DFT results

Task: estimate the LAK on r²SCAN geometries result for an O atom (bonded to 3 In; 3.79 Å from the defect) at an O vacancy holding one H (charge +1; as H on metal; the missing O was bonded to 2 In and 1 Ga; nearest metals Ga at 1.9 Å, In at 2.3 Å, In at 2.6 Å, Zn at 2.8 Å and In at 3.1 Å) in a-InGaZnO4 cooled at a rate of 270 × 10¹² K/s (remark: such values missed their lab check; a learned potential made the glass).
Answer: ¹⁷O NMR quadrupolar coupling parameter C_Q 4.24 MHz